DFT results

According to DFT (r2SCAN), Zn2LuLa (space group P4/mmm, #123) (remark: the magnetic order is undecided) has a highest magnetic moment on any atom of 0.18 μ_B, a magnetic polarization J of 0.06 T, an abs(P(EF)) of 8 % and an energy change from FM to the most stable non-FM ordering of 3 meV per magnetic atom.
At the DFT (r2SCAN) level, TcMgLiSi (space group P4/nmm, #129) shows a ΔEf of -0.2 eV/atom.
At the DFT (r2SCAN) level, Hf2(CN2)N2 (space group P-3m1) shows a net magnetization of 0.0 μ_B/atom.
At the DFT (PBE) level, tetragonal YLiO2 shows a ρ_calc of 4.08 g/cm3, an energy above the convex hull of competing phases of 27 meV per atom and an E_coh of 5.92 eV/atom. Experiment gives YLiO2 (phase not stated) a density of 4.12 g/cm³.
At the r²SCAN+rVV10 level, Nb2Ta2NaO6 (space group P4/mmm, #123) shows a total solar absorptance of a smooth, flat surface of 62 %, a Q_LSP (−ε′/ε″) at 633 nm of 0.00 and an optical reflectance for 633 nm light of 35 %.
According to an optimally tuned hybrid (PBE-based, with a spin-orbit correction), Cs4Br9Cl3 (space group Pm) has a min. direct gap minus Eg (optimally tuned hybrid DFT) of 0.04 eV.
At the r²SCAN+rVV10 level, BiMgLi2 (space group Fm-3m, #225) shows a ΔEf of -0.4 eV/atom.
At the r²SCAN+rVV10 level, NiCsI3 (space group P6_3/mmc, #194) shows a ΔEf of -0.9 eV/atom.
According to r²SCAN+rVV10, InPt2Se3 (space group P-3m1, #164) has an average volume per atom of 21 Å³/atom.
According to DFT (r2SCAN), Mo2VSiC (space group Cmcm, #63) has a ρ_calc of 7.48 g/cm3, an energy above the convex hull of competing phases of 104 meV per atom, an E_coh of 6.01 eV/atom and a density of states at the Fermi level of 0.75 per eV per atom.
According to r²SCAN, averaged at 300 K, NbNaO2 (space group P-6m2, #187) has a mean hole effective mass mh* of 0.75 m0.
According to DFT (r2SCAN), InYb2Ge2 (space group P4/mbm, #127) has a net magnetization of 0.0 μ_B/atom.
According to DFT (r2SCAN), CuLaBaS3 (space group Cmcm, #63) has a static k value of 14.
At the r²SCAN+rVV10 level, Mg3PbO (space group Pm-3m) shows a ρ_calc of 5.93 g/cm3, an energy above the convex hull of competing phases of 203 meV per atom, an E_coh of 3.38 eV/atom and a density of states at the Fermi level of 0.08 per eV per atom.
At the DFT (r2SCAN) level, tellurium(IV) oxide (space group P3_121, #152) shows a ρ_calc of 5.60 g/cm3, an energy above the convex hull of competing phases of -61 meV per atom and an E_coh of 3.71 eV/atom. As measured, TeO2 (P41212) has a cohesive energy of 3.57 eV per atom (heats of formation). As measured, TeO2 (tetragonal 422, P41212) has a density of 5990 kg/m³.
According to hybrid DFT (HSE06), TaCsSe3 (space group Cmc2_1, #36) has a computed smallest valence-to-conduction band separation at the same k-point of 0.46 eV.
According to an optimally tuned hybrid (PBE-based, with a spin-orbit correction), aluminium antimonide (space group F-43m, #216) has a min. direct gap minus Eg (optimally tuned hybrid DFT) of 0.54 eV.
According to Boltzmann equation in PET-MAD, on a structure that the potential relaxed and DFT didn't, YZnPS (space group P63mc) (temperature: 300) has a ratio of coherences' conductivity κC to total lattice thermal conductivity at 300 K (Boltzmann equation, machine-learned force field) of 1 %, a proportion of heat-carrying phonon scattering due to 4-phonon interactions at 300 K (Peierls-Boltzmann equation, machine-learning force field) of 6 % and a phonon mean free path at 50% cumulative lattice thermal conductivity at 300 K (BTE, machine-learning potential) of 73.0 nm.
At the r²SCAN, from the optical spectrum level, Pt4Zn3Ge3Si2 (space group P-43m) shows a plasma frequency of the Drude term of 5.94 eV.
According to hybrid DFT (HSE06), NbAlO3 (space group P-6m2, #187) has a computed band-gap energy of 1.9 eV.
According to DFT (r2SCAN), Li9Hg (space group R-3m) has an average volume per atom of 19 Å³/atom.
According to DFT (r2SCAN), LaRh2Ge7 (space group Cmcm) has a ΔEf of -0.4 eV/atom.
At the DFT (LDA) level, Cd2Rb (space group Imma, #74) shows a net magnetization of 0.0 μ_B/atom.
At the PBEsol against the same mixture level, CuBe2 (space group Fd-3m) (compare: mixture) shows a PBEsol energy relative to the mixture of competing phases of -29 meV per atom.